Computed values

ScVSb (I4/mmm) | DFT-HSE06 (remark: without LO-TO splitting) | highest-frequency Γ mode without LO–TO splitting 282 cm^-1
monoclinic Pd₃Pt₃Fe (Cm) | PET-OMat-S (machine-learned potential) (remark: without LO-TO splitting) | highest-frequency Γ mode without LO–TO splitting 224 cm^-1